GaAl$_{2}$Cr$_{6}$B$_{6}$ (C2/m), +3% (100) biaxial strain by PBEsol -> electronic density of states near the Fermi level (within about 0.4 eV) 0.615 states/eV per atom, energy difference ΔE with respect to the unstrained lattice 24.95 meV atom⁻¹, mean biaxial stress (tension positive) 14.00 GPa
Bi$_{2}$Np (Cmce) by LDA -> electronic density of states near the Fermi level (within about 0.4 eV) 2.650 states/eV per atom, spin polarization P close to the Fermi level 84.20 %, maximum local spin moment 3.732 Bohr magnetons
PdPtFe$_{6}$ (Cm) by HSE06 -> electronic density of states near the Fermi level (within about 0.4 eV) 0.346 states/eV per atom, spin polarization P close to the Fermi level -54.30 %, maximum local spin moment 3.235 Bohr magnetons
Hf6CuAuAl4 (I4/mmm) by PBEsol -> electronic density of states near the Fermi level (within about 0.4 eV) 0.697 states/eV per atom
ordered Ge$_{2.5}$Si$_{2.5}$C (Cm), +1.6% uniaxial deformation along [010] by GFN1-xTB (tight binding) -> electronic density of states near the Fermi level (within about 0.4 eV) 0.154 states/eV per atom
CuLiNaF$_{6}$ (P$\bar{3}$1c) by PBEsol (remark: doubtful: the average over energy may be far from the value at the Fermi level itself, and can even change the other way) -> electronic density of states near the Fermi level (within about 0.4 eV) 0.350 states/eV per atom
Cr$_{2}$B (Fddd), (001) in-plane biaxial strain of +3.6%, no out-of-plane cell relaxation by HSE06 -> electronic density of states near the Fermi level (within about 0.4 eV) 0.496 states/eV per atom, energy difference ΔE with respect to the unstrained lattice 54.75 meV atom⁻¹, mean biaxial stress (tension positive) 24.80 GPa
Hf2TiPd2Ni2Sb4 (Pm), at 8 GPa by HSE06 (remark: doubtful: the run may have ended in a false, metastable or unconverged electronic or spin state) -> electronic density of states near the Fermi level (within about 0.4 eV) 0.235 states/eV per atom
Ga$_{2}$Al$_{2}$Co$_{2}$Mn (F222) by TASK -> electronic density of states near the Fermi level (within about 0.4 eV) 0.476 states/eV per atom, spin polarization P close to the Fermi level 9.07 %, maximum local spin moment 3.372 Bohr magnetons
CrMo$_{5}$N$_{6}$ (C2/m) by PBEsol -> electronic density of states near the Fermi level (within about 0.4 eV) 0.580 states/eV per atom, spin polarization P close to the Fermi level 13.22 %, maximum local spin moment 2.330 Bohr magnetons
InCuSbSe$_{4}$ (Imma) by HSE06 -> electronic density of states near the Fermi level (within about 0.4 eV) 0.242 states/eV per atom
C12H12Cl4AgN2 (P-1, no. 2) by rev-vdW-DF2 (remark: doubtful: a missing or small moment may come from starting with too little spin, or none) -> electronic density of states near the Fermi level (within about 0.4 eV) 0.083 states/eV per atom
Sn$_{3}$Cu$_{7}$Pd$_{2}$ (Imm2) by HLE17 -> electronic density of states near the Fermi level (within about 0.4 eV) 0.298 states/eV per atom
Li$_{2}$Au (I4$_{1}$/amd) by HSE06 -> electronic density of states near the Fermi level (within about 0.4 eV) 0.274 states/eV per atom
Pt3Al (I4/mcm) by HSE06 -> electronic density of states near the Fermi level (within about 0.4 eV) 0.389 states/eV per atom
Sn$_{2}$CuAu$_{7}$Ag (Cm), -2.25% strain along [100], no Poisson relaxation by r²SCAN -> electronic density of states near the Fermi level (within about 0.4 eV) 0.297 states/eV per atom, energy difference ΔE with respect to the unstrained lattice 4.330 meV atom⁻¹, longitudinal stress in uniaxial tension (+) or compression (−) -3.458 GPa